Computed values

Calculations on RhNi₆V (#38) with r²SCAN yield a partial DOS of V 3d states at E_F per eV and V atom of 0.91, a partial DOS of Ni 3d states at E_F per eV and Ni atom of 1.26 and a partial DOS of Rh 4d states at E_F per eV and Rh atom of 0.78.
With r²SCAN, we obtain for Mn₂Mo₃TiB₄ (#38) a partial DOS of Ti 3d states at E_F per eV and Ti atom of 0.65, a partial DOS of Mo 4d states at E_F per eV and Mo atom of 0.56, a partial DOS of Mn 3d states at E_F per eV and Mn atom of 0.55 and a partial DOS of B 2p states at E_F per eV and B atom of 0.069.
Calculations on Rh₂NiCr (#139) with r²SCAN yield a partial DOS of Cr 3d states at E_F per eV and Cr atom of 1.02, a partial DOS of Ni 3d states at E_F per eV and Ni atom of 1.08 and a partial DOS of Rh 4d states at E_F per eV and Rh atom of 0.88.
Calculations on Ga₅Cu (#140) with r²SCAN yield a partial DOS of Cu 3d states at E_F per eV and Cu atom of 0.10, a partial DOS of Ga 4s states at E_F per eV and Ga atom of 0.095 and a partial DOS of Ga 4p states at E_F per eV and Ga atom of 0.19.
With r²SCAN, we obtain for CaNiCu2 (R-3m) a partial DOS of Ca 3d states at E_F per eV and Ca atom of 0.26, a partial DOS of Ni 3d states at E_F per eV and Ni atom of 0.68 and a partial DOS of Cu 3d states at E_F per eV and Cu atom of 0.12.
With r2SCAN+rVV10, we obtain for GaBa₂ (#139) a partial DOS of Ba 5d states at E_F per eV and Ba atom of 0.52, a partial DOS of Ga 4s states at E_F per eV and Ga atom of 0.045 and a partial DOS of Ga 4p states at E_F per eV and Ga atom of 0.59.
Calculations on TaFe2Rh (P4/mmm) with r²SCAN yield a partial DOS of Ta 5d states at E_F per eV and Ta atom of 0.31, a partial DOS of Fe 3d states at E_F per eV and Fe atom of 0.75 and a partial DOS of Rh 4d states at E_F per eV and Rh atom of 0.27.
Calculations on Ni₄Cu₃AgO₁₂ (#204) with r2SCAN+U yield a partial DOS of Ag 4d states at E_F per eV and Ag atom of 1.88, a partial DOS of Cu 3d states at E_F per eV and Cu atom of 0.12, a partial DOS of Ni 3d states at E_F per eV and Ni atom of 0.28 and a partial DOS of O 2p states at E_F per eV and O atom of 0.76.
With r²SCAN, we obtain for In₃V₂Ti₄N₃ (#15) a partial DOS of Ti 3d states at E_F per eV and Ti atom of 0.81, a partial DOS of V 3d states at E_F per eV and V atom of 1.00, a partial DOS of In 5s states at E_F per eV and In atom of 0.016, a partial DOS of In 5p states at E_F per eV and In atom of 0.13 and a partial DOS of N 2p states at E_F per eV and N atom of 0.046.
With r²SCAN, we obtain for Ag₂Pd₃Y₂ (#12) a partial DOS of Y 4d states at E_F per eV and Y atom of 0.58, a partial DOS of Pd 4d states at E_F per eV and Pd atom of 0.10 and a partial DOS of Ag 4d states at E_F per eV and Ag atom of 0.026.
With r²SCAN, we obtain for Y₃CaS₄ (#47) a partial DOS of Ca 3d states at E_F per eV and Ca atom of 0.28, a partial DOS of Y 4d states at E_F per eV and Y atom of 0.70 and a partial DOS of S 3p states at E_F per eV and S atom of 0.057.
With r²SCAN, we obtain for SrAg4Zn2 (I4/mmm) a partial DOS of Sr 4d states at E_F per eV and Sr atom of 0.69, a partial DOS of Ag 4d states at E_F per eV and Ag atom of 0.035 and a partial DOS of Zn 3d states at E_F per eV and Zn atom of 0.006.